Computed values

Compound  System  Theory  Remark  Lower limit of log10 of the uptake rate on Mo(110) over that on methylated SiO2 (250 °C)  Lower limit of log10 of the uptake rate on Mo(110) over that on methylated SiO2 (400 °C)  Lower limit of log10 of the uptake rate on Mo(110) over that on methylated SiO2 (550 °C)  Upper limit of log10 of the uptake rate on Mo(110) over that on methylated SiO2 (250 °C)  Upper limit of log10 of the uptake rate on Mo(110) over that on methylated SiO2 (400 °C)  Upper limit of log10 of the uptake rate on Mo(110) over that on methylated SiO2 (550 °C)
bare Mo(110) versus amorphous SiO2 with 4.1 Si-CH3 per nm²  initial uptake of MoOCl4 with no inhibitor, precursor at 10 Pa  transition-state theory on r2SCAN+rVV10 (no better than guessing on published processes)  this method missed its lab check on sticking probabilities; first steps on ideal surfaces, not a film's selectivity; one patch of a glass that a learned potential made; the limits are for a further step that takes 1 s or no time; the slab may have a lower form; this approach missed its lab check on selectivity; uptake on Mo(110) may be too high  12.3  10.4  9.2  18.3  15.1  14.2